formula; space group; theory; E_form [eV atom⁻¹]; experiment
CaGaN; P4/nmm, No. 129; r2SCAN meta-GGA; -0.9; -
Ru3Ir; R-3m; r2SCAN meta-GGA; 0.0; -
SrAgCuGeS4; I-4; HSE06+D3; -0.9; -
Zr14N19; C2/m, No. 12; r2SCAN meta-GGA; -1.7; -
Ca3Mg2As3; P63/mcm; r2SCAN+rVV10; -1.0; -
Ba2In5As5; Pnma, No. 62; r2SCAN+rVV10; -0.7; -
TiTa2V2O10; P-421m; HSE06 hybrid DFT; -3.0; -
Ra5Sb4Te3; P-3m1, No. 164; r2SCAN+rVV10; -1.4; -
huebnerite manganese tungstate; -; HSE06 hybrid DFT; -2.2; formation enthalpy -1305.8 kJ/mol (monoclinic, 298 K)
potassium hexaboride; Pm-3m, No. 221; r2SCAN meta-GGA; -0.1; -
SrLa23V7O44(CO4); Pm, No. 6; HSE06 hybrid DFT; -3.3; -
Ca3Hf5C5O3; P4/mmm, No. 123; r2SCAN meta-GGA; -1.8; -
Fe5O7; Cm; r2SCAN+U; -1.5; -
ordered Rb0.5K0.5NbO3; P4/mmm, No. 123; r2SCAN meta-GGA; -2.7; -
Bi6IrO12; R-3, No. 148; r2SCAN meta-GGA; -1.2; -
TlMn7O12; Im-3, No. 204; r2SCAN meta-GGA; -1.9; -